r²SCAN run on Cu substituting for In near the a-HfO2/a-In2O3 interface, 3.2 Å from interface 1 on the amorphous In2O3 side (remark: one site in one model; the glass itself may hold the carrier; includes a wider rearrangement of the stack; involves a charge at which the stack's own anions bond to each other) finished: transition level above valence band of amorphous In2O3 (+2/0) = 0.54 eV, transition level above valence band of amorphous In2O3 (+1/-1) = 0.57 eV